Computed values

compound	case	theory	remark	Cu 2p3/2 core-level binding energy relative to E_F (calibrated against one experimental peak) [eV]	Cu 2p3/2 relative binding energy (substrate line set to zero) [eV]
bare (111)-oriented copper surface	surface Cu atom (bonded to 9 Cu, and to C of the adsorbate; 0.1 Å above the adsorbate-free surface's top heavy atom; one of 3 alike) beside the adsorbed product of the step AlMe2(OiPr) → AlMe(OiPr)* + Me*, coverage 1.14 × 10¹⁴ cm⁻²	RPBE ΔSCF on r2SCAN+rVV10 geometries	its lab check passed, but had no case like this; the product may have lower forms	932.64	-0.17